Calculated properties

orthorhombic ZnMg<sub>2</sub>Se<sub>2</sub>S [Cmc2<sub>1</sub>, No. 36]; the RPA on the bulk modulus (on r2SCAN's orbitals); B<sub>0</sub> (RPA) 59.4 GPa
LaCuOS [P4/nmm]; the RPA on the bulk modulus (on r2SCAN's orbitals); B<sub>0</sub> (RPA) 93.9 GPa
monoclinic W<sub>2</sub>As<sub>3</sub> [C2/m, No. 12]; the RPA on the bulk modulus (on r2SCAN's orbitals); B<sub>0</sub> (RPA) 150 GPa
cubic MoTi<sub>3</sub>N<sub>4</sub> [Pm-3m, No. 221]; the RPA on the bulk modulus (on r2SCAN's orbitals); B<sub>0</sub> (RPA) 298 GPa
rock-salt TaC; the RPA on the bulk modulus (on r2SCAN's orbitals); B<sub>0</sub> (RPA) 342 GPa [lab value: bulk modulus = 330 GPa]
orthorhombic IrZr<sub>3</sub>N [Cmcm, No. 63]; the RPA on the bulk modulus (on r2SCAN's orbitals); B<sub>0</sub> (RPA) 188 GPa
cubic BiIn [Fm-3m, No. 225]; the RPA on the bulk modulus (on r2SCAN's orbitals); B<sub>0</sub> (RPA) 52 GPa
hexagonal In<sub>3</sub>Rh<sub>2</sub>Ti<sub>3</sub> [P-62m, No. 189]; the RPA on the bulk modulus (on r2SCAN's orbitals); B<sub>0</sub> (RPA) 134 GPa
tetragonal Zn<sub>4</sub>TcZr<sub>5</sub> [P4/mmm, No. 123]; the RPA on the bulk modulus (on r2SCAN's orbitals); B<sub>0</sub> (RPA) 124.9 GPa
tetragonal AlInAg<sub>2</sub>Te<sub>4</sub> [I-4, No. 82]; the RPA on the bulk modulus (on r2SCAN's orbitals); B<sub>0</sub> (RPA) 46.5 GPa
rhombohedral AuAg [R-3m, No. 166]; the RPA on the bulk modulus (on r2SCAN's orbitals); B<sub>0</sub> (RPA) 140.4 GPa
anti-CdI2-type Ti<sub>2</sub>O [P-3m1, No. 164]; the RPA on the bulk modulus (on r2SCAN's orbitals); B<sub>0</sub> (RPA) 189 GPa
tetragonal Ni<sub>3</sub>Ca<sub>2</sub>P<sub>4</sub> [P-4m2, No. 115]; the RPA on the bulk modulus (on r2SCAN's orbitals); B<sub>0</sub> (RPA) 110 GPa
MgZn3S4 [P-43m]; the RPA on the bulk modulus (on r2SCAN's orbitals); B<sub>0</sub> (RPA) 73.3 GPa
zinc-blende InP [F-43m]; the RPA on the bulk modulus (on r2SCAN's orbitals); B<sub>0</sub> (RPA) 73 GPa [lab value: bulk modulus = 73 GPa]
tetragonal NiLaAs<sub>2</sub> [I-4m2, No. 119]; the RPA on the bulk modulus (on r2SCAN's orbitals); B<sub>0</sub> (RPA) 100.3 GPa
rhombohedral ordered YTe<sub>0.5</sub>S<sub>0.5</sub> [R3m, No. 160]; the RPA on the bulk modulus (on r2SCAN's orbitals); B<sub>0</sub> (RPA) 83.2 GPa
tetragonal ZrGeSb [P4/nmm, No. 129]; the RPA on the bulk modulus (on r2SCAN's orbitals); B<sub>0</sub> (RPA) 112 GPa
kesterite ZnCu<sub>2</sub>SiTe<sub>4</sub>; the RPA on the bulk modulus (on r2SCAN's orbitals); B<sub>0</sub> (RPA) 56.7 GPa
orthorhombic Nb<sub>3</sub>N<sub>2</sub> [Immm, No. 71]; the RPA on the bulk modulus (on r2SCAN's orbitals); B<sub>0</sub> (RPA) 276 GPa
Ti3CAs [Cmcm]; the RPA on the bulk modulus (on r2SCAN's orbitals); B<sub>0</sub> (RPA) 164 GPa
orthorhombic AlIn<sub>2</sub>Sb<sub>3</sub> [Imm2, No. 44]; the RPA on the bulk modulus (on r2SCAN's orbitals); B<sub>0</sub> (RPA) 50.5 GPa
hexagonal ScTe [P6<sub>3</sub>/mmc, No. 194]; the RPA on the bulk modulus (on r2SCAN's orbitals); B<sub>0</sub> (RPA) 69.9 GPa
cubic FeTi [Pm-3m, No. 221]; the RPA on the bulk modulus (on r2SCAN's orbitals); B<sub>0</sub> (RPA) 199 GPa